First-principles data

Crystal  Space group  System  Theory  Remark  Result
MoOCl4 adsorbed on α-cristobalite SiO2(101) with 2.4 OSiMe3 and 2.4 OH per nm²  -  coverage 0.61 per nm², intact  ωB97M-V//r²SCAN+rVV10  not checked against measurements; one of several forms of this termination  adsorption energy E_ads (negative = exothermic) -0.61 eV
surface decomposition of CHCHCHCHC* to CHCCHCHC* + H* on the Al termination of θ-CuAl2(001)  -  -  RPBE//rev-vdW-DF2  not checked against measurements  ΔE of reaction with adsorbates at infinite separation -0.18 eV
ionizing electron–GaCl(NH2) collision producing GaCl + NH2⁺ + 2e in the gas phase  -  -  PBE0-D3(BJ)//ωB97X-D3(BJ)  not checked against measurements  0 K thermochemical limit for the reaction 12.46 eV
gaseous VOBr2  -  name: dibromooxovanadium  PBE0-D3(BJ)//ωB97X-D3(BJ)  not checked against measurements; the double hybrid and the other functionals disagree  vertical IP 9.96 eV
initially bare Ni(110), after adsorbing 23.6 H per nm²  -  0.68 nm² cell  r²SCAN+rVV10  from a provisional projection; its electronic state is in doubt  mean H-Ni ICOHP for added hydrogen bonded to 2 Ni -1.94 eV; ICOBI bond index of the H–Ni bonds, averaged over added H with Ni coordination number 2 0.30
Σ99 (771)[1-10] symmetric tilt grain boundary in diamond-cubic Ge  -  -  HSE06  from thin grains and few k-points, so it can be tenths of an eV off; a lower structure may exist; may depend on the cell's size  calculated E_g 0.26 eV; highest occupied eigenvalue relative to the bulk VBM -0.01 eV; lowest unoccupied level with respect to the bulk conduction band bottom -0.47 eV
InGaZnO4  P2/m  Sn on In's site next to a vacancy of Ga, with its cations ordered, in its lowest form at each charge  HSEsol  not checked against measurements  V_rel (q = -1, E_F = VBM) 2.2 Å^3; relaxation volume ΔV_rel of the -1 charge state, Fermi energy at the conduction band edge -1.4 Å^3
monoclinic Ga2O3  -  In–Ga defect pair (In_Ga–Ga_i), charge +1, on the Ga site with 6 O at 1.94 to 2.07 Å, atom: Ga with 4 O at 1.86 to 2.13 Å and 1 Ga at 2.26 Å, part of the defect  r2SCAN  -  net Bader charge on Ga in the ground state 1.31 e
cyclo[C(C)CHCHCHCH]_ads → cyclo[C(C)CCHCHCH]_ads + H_ads at the iridium (111) surface  -  -  rev-vdW-DF2  not checked against measurements  ΔE of reaction with adsorbates at infinite separation 0.34 eV
surface reaction SiClF3(a) → SiF3(a) + Cl(a) on the Si termination of hexagonal MoSi2(10-11)  -  -  rev-vdW-DF2  -  Si-Cl separation at the saddle point for the dissociating bond 2.26 Å; modulus of the imaginary harmonic frequency of the transition structure on a rigid slab 88 cm^-1; net Bader charge on the adsorbate in the activated complex -0.32 e; zero-point energy contribution to the forward activation barrier -0.03 eV
P42/nmc tetragonal Hf0.5Zr0.5O2 containing 6.25% germanium on the metal sites  -  polar-phase (001) in-plane lattice, ε_∥ = +1%, this phase in its lowest-energy epitaxial orientation, single quasirandom Hf15Zr15Ge2O64 supercell  LDA  the same calculation in r2SCAN+rVV10 missed its lab check; the tetragonal cell is distorted, and is tetragonal only on average  average clamped static dielectric constant 30.8; clamped static out-of-plane κ for a fourfold axis lying in the film plane 36.3; lowest principal low-frequency permittivity at constant strain, electronic plus ionic 19.5; intermediate principal static κ at fixed strain 31.6; highest principal static relative permittivity at constant strain 41.4
gas-phase reaction ZnH(CF3) → Zn + CHF3  -  -  transition-state theory on CCSD(T)//PBE0-D3(BJ)  not checked against measurements  log10 of the first-order rate coefficient at the high-pressure limit, in s⁻¹, at 200 °C -20.4; log10 of the first-order rate coefficient at the high-pressure limit, in s⁻¹, at 300 °C -14.3; log10 of the first-order rate coefficient at the high-pressure limit, in s⁻¹, at 400 °C -10.0
clean α-Al2O3(0001) slab  -  surface Al atom (bonded to 6 O; 0.7 Å below the adsorbate-free surface's top heavy atom) beside the adsorbed product of the step SiMe3Cl → SiMe3* + Cl*, coverage 0.73 × 10¹⁴ cm⁻²  r²SCAN ΔSCF on r²SCAN+rVV10 geometries  its lab check passed, but had no case like this; its calibration, in a metal, may not carry over; the product may have lower forms  Al 2p3/2 core-level binding energy (CLBE, from the surface's pre-adsorption vacuum level, aligned to one measured peak) 78.72 eV
gas-phase dissociative ionization e⁻ + Ru(acac)3 → Ru(acac)2 + acac⁺ (rearranged) + 2 e⁻  -  acac: acetylacetonato  r²SCAN-D4//ωB97X-D3(BJ)  not checked against measurements  0 K thermochemical limit for the reaction 11.80 eV
zinc-blende BP  -  O interstitial defect (O_i), at the chemical-potential limit giving the lowest formation energy, Δμ(O) = -3.59 eV (elemental reference)  r²SCAN with HSE06 band edges  a lower state may be missing; not checked against measurements  charge-state 0 formation energy (E_F at the VB maximum) 3.57 eV; formation energy (E_F = E_g/2) 3.57 eV
(CH3)3CNH2* on Ru(0001) at an acac precoverage of 2.5 nm⁻²  -  1.59 nm² cell, acac: acetylacetonate  rev-vdW-DF2  -  shortest N-Ru distance (adsorbate N, surface Ru) 2.29 Å; maximum C-C bond length within the adsorbate 1.54 Å; internal C-N bond length of the adsorbate 1.51 Å
CoSi2  #225  Co lattice sites left vacant at random, c = 2.9/100 per lattice site, or 9% relative to Co sites only  r²SCAN on PBEsol geometries  -  approximate relative contribution of cobalt to the PDOS at E_F 75 %; approximate relative contribution of silicon to the PDOS at E_F 25 %
amorphous Si44N62H26 (a model of SiN:H at 20 at.% H concentration)  -  one NH3 molecule, site of lowest insertion energy in one supercell, nearest atom of the unperturbed glass 2.23 Å from its center, tightest contact N–H 2.13 Å, thermal motion neglected  r²SCAN+rVV10  the glass is a bond-switching model; for the intact gas, which may also react with the glass  QTAIM charge of the molecule 0.02 e; longest intramolecular bond length 1.027 Å; largest single-atom displacement of the glass network 0.15 Å; distortion energy of the glass matrix 0.05 eV
[Pd(NH2OH)(H2O)3]²⁺ in aqueous solution  -  square planar, singlet, ligand bound by 1 amine N, protonated at O on N; ligand, in any protonation state: hydroxylamine  ωB97M-V/SMD//B3LYP-D4 with no outer waters  -  ε_HOMO -10.706 eV; E_LUMO (possibly a diffuse state) -0.789 eV; continuum solvation free energy ΔG_solv -950.4 kJ mol⁻¹; dipole moment relative to the centre of mass 3.42 D
otherwise hydrogen-covered 4H-SiC(11-20)  -  reaction BH2* → BH* + H* (decomposition of an adsorbed fragment; the group's H moves to a surface C atom that is bonded to its site) at two bonded surface atoms (Si-BH2 and bare C), 1.07 nm² slab cell  r²SCAN+rVV10  other bonds change too; the surface rearranged as it relaxed  new H-C bond length in the product 1.10 Å
In-doped wurtzite AlN with In on 33.3% of cation sites  -  fully relaxed, single Al32In16N48 SQS  PBEsol  the same calculation in r2SCAN+rVV10 missed its lab check  piezoelectric coupling coefficient k_t^2 5.2 %
amorphous oxide with a metal composition of In:Ga:Zn = 2:1:2  -  Zn atom (bonded to 4 O; 3.43 Å from the defect) at an O vacancy holding one H (charge -1; as H on metal; the missing O was bonded to 1 In, 1 Ga and 1 Zn; nearest metals Ga at 1.8 Å, Zn at 2.0 Å, In at 2.5 Å, Zn at 3.0 Å and Zn at 3.3 Å)  LAK on r²SCAN geometries  such values missed their lab check; a learned potential made the glass; it may ionize in a larger cell; metals trap two of the electrons, and in HSE06 such forms are almost never as stable as charge +1; includes a lasting rearrangement of the glass  ⁶⁷Zn quadrupole coupling constant (C_Q) 15.4 MHz
monoclinic (P21/c) HfO2 with Gd on 3.12% of the cation sites and F on 1.56% of the anion sites  -  stress-free, one quasi-random Hf31GdO63F cell  HSE06 on r²SCAN+rVV10 geometries  not checked against measurements; 4f levels left out  HOMO offset relative to the polar orthorhombic Pca2_1 phase, with levels aligned at the anions 0.03 eV; ΔE_CBM vs polar Pca21 phase (anion alignment) -0.34 eV
bare Mo(110) slab  -  reaction Ru(EtCp)2 → C14H17Ru* + H* (by C-H scission; Ru(EtCp)2 = bis(ethylcyclopentadienyl)ruthenium) at a full inhibitor layer of butylphosphonic acid (bound by BuPO3H2 → PC4H10O3* + ½ H2; 5.9 per nm²), less one molecule per cell,, 1.54 nm² periodic slab, gas held at 10 Pa  transition-state theory on r²SCAN+rVV10  not checked against measurements; a structure isn't fully relaxed; from a constrained structure, not a true saddle; the final products' energy is unknown; the reference layer relaxed to a lower form; with estimated vibrations  log10 of the site-normalized net reaction rate in s⁻¹ at 150 °C, with competing channels neglected -41.4; log10 of the site-normalized net reaction rate in s⁻¹ at 250 °C, with competing channels neglected -33.8; log10 of the site-normalized net reaction rate in s⁻¹ at 350 °C, with competing channels neglected -28.6